Within r²SCAN+rVV10, CaAl2Si2-type BaCd2As2 is found to have a crystal density of 6.25 g/cm³, an energy above the convex hull of competing phases of -87 meV/atom and an E_coh of 3.00 eV atom⁻¹. Within HSE06 with spin-orbit coupling, CsCdSb [No. 187] is found to have a minimum direct gap minus fundamental gap from HSE06 with spin-orbit coupling of 0.12 eV and a HSE06 energy gap without minus with spin-orbit interaction of 0.22 eV. MnSbO4 [No. 109] was studied in DFT (PBE), where its volume equals 11.5 Å^3/atom. Within HSEsol, Rb2LiAs7 [No. 8] is found to have a calculated electronic band gap of 2.44 eV. RbNiO2 [No. 12] was studied in r²SCAN+U, where its crystal density equals 5.65 g/cm³ and its energy above the convex hull of competing phases equals 148 meV/atom. Within r2SCAN meta-GGA, BiB2AsO6 [No. 7] is found to have a volume of 13.5 Å^3/atom. Within r2SCAN meta-GGA, silicon dioxide (SiO2) [No. 155] is found to have a net magnetic moment μ of 0.00 μ_B/atom. Within r2SCAN meta-GGA, C14 TiZn2 [P63/mmc] is found to have a calculated electronic band gap of 0.00 eV.